DFT results

Q: What does r²SCAN+rVV10 with HSE06 band edges give for Fm-3m Na2O(110) on P42/mnm SnO2(110), fit 2?
A: The VBM of Na2O relative to SnO2 is 1.37 eV and the CBM of Na2O relative to SnO2 is 2.10 eV.